Computed values

PBEsol gives rhombohedral Zn₂AlSbO₆ (space group R3) a ΔE_f of -1.9 eV per atom.

Measurements on AlYO3 (perovskite, Pnma) find a formation enthalpy of -1813.4 kJ/mol (298 K). MACE-MPA-0 (machine-learned potential) gives rhombohedral AlYO₃ (space group R-3c) a ΔE_f of -3.4 eV per atom.

SOGGA predicts that orthorhombic Cu₂GeO₃ (space group Imm2) (remark: doubtful: it includes the strain energy of another functional's geometry) has a ΔE_f of -0.9 eV per atom.

HSE06 predicts that tetragonal RhCs₂F₅ (space group P4/mmm) (remark: doubtful: it includes the strain energy of another functional's geometry) has a ΔE_f of -2.4 eV per atom.

PBEsol gives cubic InCuPdHf (space group F-43m) a ΔE_f of -0.5 eV per atom.

LDA gives Ca2ScBiSn2O9 (space group Cmmm) (remark: doubtful: it includes the strain energy of another functional's geometry) a ΔE_f of -2.5 eV per atom.

AM05 predicts that orthorhombic NbTa₂C₃ (space group Cmcm) (remark: doubtful: it includes the strain energy of another functional's geometry) has a ΔE_f of -0.7 eV per atom.

HSE06 gives Ni2In5 (space group C2/m) a ΔE_f of 0.0 eV per atom.

PBEsol gives tetragonal MgK₂Cl₂I₂ (space group I4/mmm) a ΔE_f of -1.8 eV per atom.

PBEsol gives tetragonal Li₂TlCsBr₄ (space group I-42m) a ΔE_f of -1.4 eV per atom.

r²SCAN+D4 predicts that triclinic C₁₂H₄I₄O₂S₄ (space group P-1) has a ΔE_f of 0.0 eV per atom.

rev-vdW-DF2 gives orthorhombic Ga₄N₂PAs (space group Pmm2) a ΔE_f of 0.2 eV per atom.

RPA@r²SCAN predicts that cubic SrMg (space group Pm-3m) has a ΔE_f of -0.1 eV per atom.

r²SCAN gives Cs4CuAgAs2 (space group C2/m) a ΔE_f of -0.5 eV per atom.

HSE06 gives AlGaSSe2 (space group Cc) a ΔE_f of -0.9 eV per atom.

PBEsol gives rhombohedral Mg₄SSe₂Te (space group R3m) a ΔE_f of -1.1 eV per atom.

optB88-vdW gives ScPtPdCu (space group Pmmm) (remark: doubtful: it includes the strain energy of another functional's geometry) a ΔE_f of -0.8 eV per atom.

r²SCAN+D3(BJ) gives HfSnS2Se2 (space group Cm) a ΔE_f of -1.1 eV per atom.

LDA gives monoclinic CaKSbBr₂Cl₄ (space group C2) (remark: doubtful: it includes the strain energy of another functional's geometry) a ΔE_f of -1.9 eV per atom.

LDA gives TiPt3Al5 (space group Imm2) (remark: doubtful: it includes the strain energy of another functional's geometry) a ΔE_f of -0.8 eV per atom.

HSE06 predicts that MoFeGa (space group I4mm) (remark: doubtful) has a ΔE_f of 0.4 eV per atom.

PET-MAD-S 1.6 (machine-learned potential) gives tetragonal RbIF (space group I4/mmm) a ΔE_f of -2.0 eV per atom.

vdW-DF-cx gives trigonal ZrYSbO₆ (space group P-31c) (remark: doubtful: it includes the strain energy of another functional's geometry) a ΔE_f of -2.8 eV per atom.

PET-OMat-S (machine-learned potential) predicts that rhombohedral AlPdSr₂ (space group R3m) has a ΔE_f of -0.5 eV per atom.

rMS-RPBEl gives PdNiInBi (space group P4mm) (remark: doubtful: it includes the strain energy of another functional's geometry) a ΔE_f of 0.0 eV per atom.

r²SCAN gives Hf2Ti6SiGe3 (space group C2) a ΔE_f of -0.6 eV per atom.

r²SCAN gives orthorhombic InBa₂P₂ (space group Cmc2₁) a ΔE_f of -1.0 eV per atom.

PBEsol predicts that rhombohedral WTa₃Si₃ (space group R3m) has a ΔE_f of 0.2 eV per atom.

SevenNet-0 (machine-learned potential) gives monoclinic Sr₂GeO₄ (space group P2₁/c) a ΔE_f of -2.6 eV per atom.

AM05 gives trigonal InNbHfC (space group P-3m1) a ΔE_f of -0.6 eV per atom.

r²SCAN gives trigonal In₂SrBaP₂ (space group P-3m1) a ΔE_f of -0.8 eV per atom.

HSE06 predicts that monoclinic VMgPO₆ (space group Cm) has a ΔE_f of -2.5 eV per atom.